Simulation summary

F-passivated 2×1 Si(100) surface with each dimer atom capped by a single F, one impact of a neutral 15 eV Ar atom, incident along the normal, on a line that passes 1.31 Å from Si 2.5 Å below the top and 0.63 Å from Si 3.9 Å below the top, slab at 0 K
functional: r2SCAN molecular dynamics
remark: one trajectory, not a mean
greatest depth of the Ar (below the host's highest atom, negative above it): 1.84 Å
closest approach of the projectile to any F atom: 2.12 Å
closest approach of the projectile to any Si atom: 1.97 Å
greatest recoil energy of any of the slab's Si atoms: 1.70 eV
greatest recoil energy of any of the slab's F atoms: 1.01 eV

(0001) facet of a graphite crystal, one impact of a neutral 5 eV Ar atom, incidence angle 60° from the surface normal, impact parameters 1.38 and 1.31 Å to two top-layer C atoms, slab at 0 K
functional: r2SCAN molecular dynamics
remark: one trajectory, not a mean
greatest depth of the Ar (below the host's highest atom, negative above it): -2.26 Å
closest approach of the projectile to any C atom: 2.50 Å

Si0.5Ge0.5(100)-(2×1), with one Cl on each dimer atom, one impact of a neutral 25 eV Ar atom, incident along the normal, on a line that passes 1.58 Å from Cl 1.9 Å above the top and 1.82 Å from Si 2.5 Å below the top, slab at 0 K
functional: r2SCAN molecular dynamics
remark: one trajectory, not a mean
greatest depth of the Ar (below the host's highest atom, negative above it): 2.22 Å
closest approach of the projectile to any Cl atom: 1.94 Å
closest approach of the projectile to any Ge atom: 1.97 Å
closest approach of the projectile to any Si atom: 2.02 Å

fluorinated monoclinic HfO₂(1̄11) surface with 18.3 F atoms per nm², one impact of a neutral 15 eV Ar atom, incident along the normal, aimed at a point 0.1 Å from the highest atom, which is F, on a line that passes 0.08 Å from F 1.8 Å above the top and 0.69 Å from Hf at the top, slab at 0 K
functional: r2SCAN molecular dynamics
remark: one trajectory, not a mean
greatest depth of the Ar (below the host's highest atom, negative above it): -2.89 Å
closest approach of the projectile to any F atom: 1.66 Å
closest approach of the projectile to any Hf atom: 3.08 Å

structurally reorganized variant of NH₂- and NH-bearing amorphous Si₃N₄, one impact of a neutral 25 eV Ar atom, incident along the normal, aimed at a point 0.1 Å from the middle of the widest gap between the top atoms, on a line that passes 1.87 Å from H 2.1 Å below the top and 0.54 Å from N 3.1 Å below the top, slab at 0 K
functional: r2SCAN molecular dynamics
remark: one trajectory, not a mean; a learned potential made the glass
greatest depth of the Ar (below the host's highest atom, negative above it): 3.58 Å
closest approach of the projectile to any H atom: 1.84 Å
closest approach of the projectile to any N atom: 1.72 Å
closest approach of the projectile to any Si atom: 2.06 Å

initially bare Cu(111), after adding 9.1 Cl per nm², one impact of a neutral 50 eV Ar atom, incident along the normal, aimed at a point 0.1 Å from the middle of the widest gap between the top atoms, on a line that passes 0.09 Å from Cu 0.5 Å below the top and 1.39 Å from Cu 2.5 Å below the top, slab at 0 K
functional: r2SCAN molecular dynamics
remark: the pseudopotentials make the closest collision's repulsion too high; one trajectory, not a mean
greatest depth of the Ar (below the host's highest atom, negative above it): -0.56 Å
closest approach of the projectile to any Cl atom: 2.91 Å
closest approach of the projectile to any Cu atom: 1.22 Å
greatest recoil energy of any of the slab's Cu atoms: 40.07 eV
greatest recoil energy of any of the slab's Cl atoms: 0.14 eV